Calculated properties

CeH₂P₂O₆ (space group P3̄m1), 2D sheet, 2 layers
functional: PBEsol
electron affinity: 5.0 eV

Sc4PdIn3 (space group P4/mmm), (110) surface, 9.3 Å film
functional: HSE06
work function: 3.8 eV

La₃BiO (space group R3̄m), carbon incorporated on the oxygen sublattice, 1 in 7
functional: HSE06
density of states within about 0.4 eV of the Fermi level: 0.812 states/eV per atom

CaBiSbO6 (space group P312)
functional: MACE-MPA-0 (machine-learned potential)
transverse speed of sound in a polycrystal: 2.722 km/s
elastic Debye temperature: 370.1 K

CoPt₄, (101̄1)-oriented film, about 7 Å thick ({733} on the underlying cubic axes), with Ir for the outermost Pt
functional: r2SCAN
magnetic moment: 0.7 μB/atom

Cu3SbS4 (space group Pmn21), Be substituting for Cu (site 2 of 2), 1 in 12
functional: r2SCAN
density of states within about 0.4 eV of the Fermi level: 0.356 states/eV per atom

Pb₅SnSeS₅ (space group Pm)
functional: PET-OMat-S (machine-learned potential)
bulk modulus: 43 GPa

Sr₃Mg₂In₉ (space group C2/m), neutral magnesium-site vacancy, 28-atom cell
functional: r2SCAN
density of states within about 0.4 eV of the Fermi level: 0.356 states/eV per atom

Na₃NbSe₄ (space group I4̄3m)
functional: AM05
calculated smallest direct gap: 1.319 eV

Sr2Zr2Sb2OF2 (space group I4/mmm)
functional: PBEsol
lowest optical phonon at the zone centre (negative if imaginary): 66.01 cm⁻¹

SrNiCu2 (space group R3m), (11-20) surface, 8.2 Å film
functional: MS1
work function: 3.3 eV

LaY₄In₅ (space group P4/mmm), scandium incorporated on the yttrium sublattice (site 1 of 2), 1 in 16
functional: r2SCAN
density of states within about 0.4 eV of the Fermi level: 0.563 states/eV per atom